According to ωB97M-V//r²SCAN+rVV10, the reaction O-H* + Hf(NEtMe)4 → O-Hf(NEtMe)3* + HNEtMe (first ligand exchange) on amorphous SiO$_{2}$ with a surface OH concentration of 4.1 per nm² (surface cell area 1.45 nm²) (remark: r2SCAN+rVV10 missed its lab check on barriers; a barrierless path may exist; a lower path may exist; one patch of a glass that a learned potential made) has an activation energy from the adsorbed state of 0.21 eV, an apparent activation energy (TS relative to the separated reactants) of -1.21 eV, a backward barrier from the adsorbed products of 1.30 eV and an E$_{a}$,overall incl. desorption (largest energy increase from any state to a later one) of 0.46 eV.

At the RPBE//r²SCAN+rVV10 level, the etch step (*Si)2(*SiH)SiCl + HCl(g) → (*Si)(*SiH)SiCl2 + *SiH (HCl breaking the Si-Si back bond) on Si(100)-(2×1):H with one H on each dimer atom (surface unit cell of 1.18 nm²) (remark: r2SCAN+rVV10 missed its lab check on barriers; other bonds change too) shows an activation energy from the adsorbed state of 1.67 eV, an energy of the transition state relative to the isolated reactants of 1.77 eV, a reverse activation barrier, E$_{a}$,rev of 1.36 eV and a maximum energy climb along the reaction path, from any state to a later one of 1.81 eV.